Simulation summary

r2SCAN meta-GGA predicts that Y2Pd9Sn in P4/mmm has an interband ε2 (0.5 eV) of 44, an interband ε2 (0.75 eV) of 29, an interband ε2 (1 eV) of 22, an interband ε2 (1.25 eV) of 21, an interband ε2 (1.5 eV) of 26 and an interband ε2 (2 eV) of 23.

r2SCAN meta-GGA gives PtAu2Sn6 in P-31m a nearest neighbours (Pt–Sn) of 2.69 Å and a nearest neighbours (Au–Sn) of 2.75 Å.

r2SCAN meta-GGA predicts that RuRhP in Pnma has a plasma frequency of 1.98 eV, a rms Fermi velocity of 2.08 ×10⁵ m/s, a resistivity times mean free path of 29.1 ×10⁻¹⁶ Ω m², a lowest plasma frequency of 1.91 eV, a highest plasma frequency of 2.08 eV and a resistivity times mean free path along best axis of 28.0 ×10⁻¹⁶ Ω m².

r2SCAN meta-GGA predicts that BaMgAl3 in I-4m2 has a permittivity at 633 nm (ε1) of 3.1 and a permittivity at 633 nm (ε2) of 25.

r2SCAN meta-GGA gives Zr3NiO in Cmcm a permittivity at 633 nm (ε1) of -1.8 and a permittivity at 633 nm (ε2) of 23.

r2SCAN meta-GGA predicts that ScCuAu4 in P4/mmm has a wavelength (dip in reflectance) of 390 nm and a reflectance (dip in reflectance) of 43 %.

r2SCAN meta-GGA predicts that YCuAg2 in Cmcm has a width of hyperbolic range of 0.00 eV and a mean interband ε2 from 800 to 2500 nm of 32.

r2SCAN+rVV10 gives KHgNbBr6 in P-31c a field gradient Vzz (K) of 0.84 ×10²¹ V/m², a field gradient's asymmetry (K) of 0.00, a quadrupole coupling size (K) of 1.22 MHz, a highest NQR line (K) of 0.612 MHz, a field gradient Vzz (Nb) of 1.51 ×10²¹ V/m² and a field gradient's asymmetry (Nb) of 0.00.